formula; space group; case; functional; remark; result
fluorinated monoclinic HfO2(-111), with 18.3 F per nm²; -; "surface Hf atom (bonded to 3 O and 4 F, and to P of the adsorbate; 2.1 Å below the adsorbate-free surface's top heavy atom) beside intact adsorbed PH3, coverage 0.76 per nm²"; HSE06 ΔSCF on r2SCAN+rVV10 geometries; "its lab check passed, but had no case like this; the surface is metastable, as it has a lower form; a bond of the surface opens; less sure for a transition metal in a compound"; Hf 4f7/2 core-level shift with respect to the substrate line 0.91 eV
a-InGaZnO (In:Ga:Zn = 1:3:2); -; "O atom (bonded to 1 In and 2 Ga; 3.23 Å from the defect) at an O vacancy (charge +2; the missing O was bonded to 2 In and 1 Ga; nearest metals In at 2.2 Å, Ga at 2.8 Å, In at 3.0 Å, Zn at 3.2 Å and Ga at 3.3 Å)"; LAK on r2SCAN geometries; "such values missed their lab check; a learned potential made the glass"; ¹⁷O C_Q 4.97 MHz
In-Ga-O in the amorphous phase (In:Ga at. ratio 1:5); -; "O atom (neighbours Ga at 1.87 Å (which has 4 O), Ga at 1.98 Å (4 O), Ga at 1.99 Å (4 O), In at 2.28 Å (6 O); H at 2.28 Å; 2.28 Å from the defect) at an O vacancy holding two H (charge 0; as two H on metals; the missing O was bonded to 3 Ga; nearest metals Ga at 2.0 Å, Ga at 2.1 Å, Ga at 2.5 Å, Ga at 3.4 Å and In at 3.5 Å)"; HSE06 ΔSCF on r2SCAN geometries; "not checked against measurements; a learned potential made the glass"; O 1s XPS binding energy shift vs. the mean over O atoms in the defect-free film 0.36 eV
cassiterite (tin dioxide); -; Cd_{Sn}, lowest-energy configuration for each charge state; HSE06 hybrid DFT; not checked against measurements; "trap level E_t − E_v (1-/0) 0.94 eV; pressure coefficient of ε(0/-1) − E_V 19 meV/GPa; pressure coefficient of E_C − ε(0/-1) 36 meV/GPa"
gaseous NbPhF3; -; name: trifluoro(phenyl)niobium; ωB97M-V//ωB97X-D3(BJ); not checked against measurements; adiabatic ionization potential 7.16 eV
TiN(111), with a full layer of O in the places of the next N; -; "band of the symmetric Ti-O stretch of O bonded to three Ti (the higher in wavenumber of 2 such; one mode per cell), simulation cell of 0.9 nm²"; rev-vdW-DF2; "not checked against measurements; an idealized termination"; IR intensity per cell with the field normal to the surface 120 km/mol
reaction Ir(CH2CHCH2)(CO)3(g) + 1/4 N2H4(g) → Ir(s) + 3/2 C2H2(g) + 3 CO(g) + 3/2 H2(g) + 1/4 N2(g); -; -; optB88-vdW//rev-vdW-DF2; this method missed its lab check, putting depositions too far uphill; "ΔE_el for the reaction 5.07 eV; Gibbs reaction energy at 200 °C, all gases at 1 bar each 1.16 eV; Gibbs reaction energy at 300 °C, all gases at 1 bar each 0.47 eV; Gibbs reaction energy at 400 °C, all gases at 1 bar each -0.22 eV"
α-quartz silica; -; Ga_{Si}-Kᵢ pair, charge +1, spin 1/2, about C1 symmetry, nucleus: Ga with 4 O at 1.75 to 1.93 Å, part of the defect, 1.93 Å from the atom with the most spin; HSE06 hybrid DFT; "HSE06, which gave the structure, may spread the hole too far; the isotropic part lacks core polarization"; "⁶⁹Ga principal hyperfine coupling constant (smallest in magnitude) -75.3 MHz; gallium-69 hyperfine parameter along the principal axis of second-strongest coupling -77.2 MHz; ⁶⁹Ga principal hyperfine coupling constant (largest in magnitude) -81.2 MHz"
Ga-Zn-O in the amorphous phase (Ga:Zn at. ratio 1:5); -; "Zn atom (neighbours O at 1.89, 1.94 and 2.07 Å; H at 1.66 Å; nearest metal Zn at 2.73 Å; 1.66 Å from the defect) at an O vacancy holding one H (charge +1; as H on metal; the missing O was bonded to 4 Zn; nearest metals Zn at 1.9 Å, Zn at 2.0 Å, Zn at 2.0 Å, Zn at 2.4 Å and Zn at 3.1 Å)"; HSE06 on r2SCAN geometries; "such values missed their lab check; a learned potential made the glass"; "electric quadrupole interaction constant C_Q(⁶⁷Zn) 22.2 MHz; EFG asymmetry parameter η 0.87"
bixbyite indium oxide; Ia3̄; Ag_{In}, charge +1, spin 1/2, on the In site with 6 O at a mean 2.18 Å, about Ci symmetry, nucleus: O with 3 In at 2.14 to 2.20 Å and 1 Ag at 2.24 Å, 2.24 Å from the atom with the most spin, mean of 2 alike; r2SCAN on HSE06 geometries; -; "quadrupolar coupling constant χ of oxygen-17 -3.32 MHz; site spin magnetisation (Voronoi-cell integration) 0.246 electrons"
zincblende gallium arsenide; F4̄3m; Ag_{Ga}; DD-RSH-CAM; this charge state isn't settled; "shortest Ag–As bond length, q = +1 2.50 Å; off-centre displacement of the Ag atom at charge +1 0.02 Å"
orthorhombic ordered Mg₀.₅Zn₀.₅O; Pmc2₁; Cr_{Mg}, chemically ordered alloy; r2SCAN with HSE06 band edges; "a further charge may be stable; a charge may not be stable; this method missed its lab check"; highest thermodynamically stable charge state 3 e
amorphous InGaZnO₄ with an amorphous SiO₂ overlayer (model #2); -; "added F atom (bonded to 1 Si at 1.58 Å; 1.5 Å into the amorphous SiO2 from the interface) at an O vacancy with added 2 F (charge 0; at the interface) in a stack"; r2SCAN ΔSCF on HSE06 geometries; "atoms' shifts narrowly missed their lab check; one small model of the interface"; F 1s peak position (binding energy, amorphous InGaZnO₄ VBM at zero, calibrated to one experimental peak) 684.75 eV
Ge(100)(2×1) with two Br atoms per dimer (one on each Ge); -; "etch step (*Ge)GeBr3 + HCl(g) → *GeH + GeBr3Cl(g) (HCl breaking the last Ge-Ge back bond; once the site has reacted with 2 Br2), in-plane cell area of 1.28 nm²"; HSE06-D3(BJ)//r2SCAN+rVV10; "r2SCAN+rVV10 missed its lab check on barriers; a barrierless path may exist; a higher saddle may lie on the way; includes the strain of a crowded layer; may include the relief of strain in an etched pit; other bonds change too; the saddle covers only a later part of the step; the saddle covers only part of the step"; reverse activation energy relative to the adsorbed products 2.17 eV
4H-silicon carbide; P6₃mc; B_{C}-Be_{Si} pair, 4H polytype, charge 0, spin 1/2, on the hexagonal site of Si and the quasi-cubic site of C, about Cs symmetry, nucleus: C with 4 Si at 1.89 to 1.90 Å, 2.95 Å from the atom with the most spin, mean of 2 alike; HSE06 hybrid DFT; "this charge is never the stable one; probably depends on the cell's size"; "¹³C hyperfine tensor eigenvalue with the smallest absolute value -0.08 MHz; principal ¹³C hyperfine coupling constant of intermediate magnitude 0.23 MHz; principal ¹³C hyperfine coupling constant of largest magnitude 11.3 MHz; part of the ¹³C hyperfine constant a_iso due to core-electron spin polarization -4.26 MHz"
vapor-phase protolysis Ni(acac)2 + HCOOH -> Ni(HCOO)(acac) + Hacac; -; Hacac: acetylacetone (enol), acac: acetylacetonate; transition-state theory with Eckart tunneling on ωB97M-V//ωB97X-D3(BJ) (ωB97X-V for some structures); "this method missed its lab check on rates; a ground state's spin is unsure; overstated, as the saddle lies below the reactants; another path may be far faster"; "log10 per-collision reaction probability (HPL, 100 °C) -5.4; log10 per-collision reaction probability (HPL, 200 °C) -5.5; log10 per-collision reaction probability (HPL, 300 °C) -5.6; log10 per-collision reaction probability (HPL, 400 °C) -5.6"